DFT results

An isolated Al solute atom in cubic TiW7 (Im-3m, cubic) was studied in r²SCAN (remark: it replaces W), where its solution enthalpy at the solid solubility limit equals 0.82 eV and its misfit volume ΔV equals -0.5 Å³ per solute atom. A dilute B-on-Si substitution (B_{Si}) in orthorhombic NiSi (Pmmn, orthorhombic) was studied in r²SCAN, where its solution enthalpy at the solid solubility limit equals 1.12 eV and its misfit volume ΔV equals -6.2 Å³ per solute atom. An isolated Si solute atom in tetragonal FeAl (P4/mmm, tetragonal) was studied in r²SCAN (remark: it replaces Al), where its solution enthalpy at the solid solubility limit equals 0.11 eV and its misfit volume ΔV equals -3.6 Å³ per solute atom. A dilute Bi solute in kagome Fe3Sn2 (R-3m) was studied in r²SCAN (remark: it replaces Sn), where its solution enthalpy at the solid solubility limit equals 0.65 eV and its misfit volume ΔV equals 3.5 Å³ per solute atom. An isolated Co solute atom in monoclinic Ga2Ti7O6 (C2/m, monoclinic) was studied in r²SCAN (remark: it replaces Ga), where its solution enthalpy at the solid solubility limit equals 0.82 eV, its misfit volume ΔV equals -2.0 Å³ per solute atom and its solute magnetic moment equals 1.7 μ_B. An isolated As solute atom in orthorhombic MoGe2 (Pnma, orthorhombic) was studied in r²SCAN (remark: it replaces Ge), where its solution enthalpy at the solid solubility limit equals 0.14 eV and its misfit volume ΔV equals 0.4 Å³ per solute atom. Within r²SCAN, an isolated W solute atom in fct CoPt (remark: it replaces Co) is found to have a solution enthalpy at the solid solubility limit of 0.32 eV, a misfit volume ΔV of 4.6 Å³ per solute atom and a solute magnetic moment of -0.3 μ_B. Within r²SCAN, a dilute S solute in YPd2Ge2 (I4/mmm) (remark: it replaces Ge) is found to have a solution enthalpy at the solid solubility limit of 2.17 eV and a misfit volume ΔV of -1.5 Å³ per solute atom. A dilute As solute in 3R-CaSi2 (R-3m) was studied in r²SCAN (remark: it replaces Si), where its solution enthalpy at the solid solubility limit equals 1.32 eV, its misfit volume ΔV equals -0.6 Å³ per solute atom and its E_bind of the solute with its most strongly bound neighboring vacancy equals 1.14 eV. A dilute O solute on B's site in TaNiB2 (Pnma) was studied in r²SCAN, where its solution enthalpy at the solid solubility limit equals 4.81 eV and its misfit volume ΔV equals 5.1 Å³ per solute atom. A dilute B-on-Si substitution (B_{Si}) in monoclinic Ni4Ge3Si (P21/m, monoclinic) was studied in r²SCAN, where its solution enthalpy at the solid solubility limit equals 1.00 eV and its misfit volume ΔV equals -5.8 Å³ per solute atom. A dilute As solute in Y3Ge4 (Cmcm) was studied in r²SCAN (remark: it replaces Ge), where its solution enthalpy at the solid solubility limit equals 0.64 eV and its misfit volume ΔV equals 0.1 Å³ per solute atom. An isolated Mn solute atom in tetragonal SrAl4 (I4/mmm, tetragonal) was studied in r²SCAN (remark: it replaces Al), where its solution enthalpy at the solid solubility limit equals 0.38 eV, its misfit volume ΔV equals -2.5 Å³ per solute atom and its solute magnetic moment equals 3.8 μ_B. Within r²SCAN, a dilute Zr solute on Nb's site in Nb3B2 (P4/mbm) is found to have a solution enthalpy at the solid solubility limit of 0.31 eV and a misfit volume ΔV of 3.4 Å³ per solute atom. Within r2SCAN+rVV10, an isolated Sb solute atom in orthorhombic PdSe2 (Pbca, orthorhombic) (remark: it replaces Se) is found to have a solution enthalpy at the solid solubility limit of 0.53 eV and a misfit volume ΔV of 2.0 Å³ per solute atom. Within r²SCAN, an isolated Mn solute atom in monoclinic Ni3Sn4 (C2/m, monoclinic) (remark: it replaces Ni) is found to have a solution enthalpy at the solid solubility limit of 0.27 eV, a misfit volume ΔV of 7.7 Å³ per solute atom and a solute magnetic moment of 3.5 μ_B. A dilute Si solute in TiW (Fd-3m) was studied in r²SCAN (remark: it replaces W), where its solution enthalpy at the solid solubility limit equals 1.19 eV and its misfit volume ΔV equals -3.2 Å³ per solute atom. Within r²SCAN, an isolated In solute atom in hexagonal HfRhGa (P-62m, hexagonal) (remark: it replaces Ga) is found to have a solution enthalpy at the solid solubility limit of 0.04 eV and a misfit volume ΔV of 5.6 Å³ per solute atom. Within r²SCAN, a dilute Mg solute in SrNi2P2 (I4/mmm) (remark: it replaces Ni) is found to have a solution enthalpy at the solid solubility limit of 1.22 eV and a misfit volume ΔV of 7.4 Å³ per solute atom. An isolated As solute atom in hexagonal Y5Ge3 (P63/mcm, hexagonal) was studied in r²SCAN (remark: it replaces Ge), where its solution enthalpy at the solid solubility limit equals 0.22 eV and its misfit volume ΔV equals -2.6 Å³ per solute atom. Within r2SCAN+rVV10, an isolated Si solute atom in pyrite-type PtBi2 (Pa-3, cubic) (remark: it replaces Bi) is found to have a solution enthalpy at the solid solubility limit of 1.04 eV and a misfit volume ΔV of -13.4 Å³ per solute atom. An isolated W solute atom in tetragonal NbAs (I41md, tetragonal) was studied in r²SCAN (remark: it replaces Nb), where its solution enthalpy at the solid solubility limit equals 0.38 eV and its misfit volume ΔV equals -3.3 Å³ per solute atom. Within r²SCAN, an isolated Ga solute atom in L10 MnIr (P4/mmm, tetragonal) (remark: it replaces Ir) is found to have a solution enthalpy at the solid solubility limit of -0.39 eV and a misfit volume ΔV of 2.3 Å³ per solute atom. An isolated Cu solute atom in 4H-BaRuO3 (P63/mmc, hexagonal) was studied in r²SCAN (remark: it replaces Ru), where its solution enthalpy at the solid solubility limit equals 0.34 eV, its misfit volume ΔV equals 1.4 Å³ per solute atom and its solute magnetic moment equals 0.6 μ_B.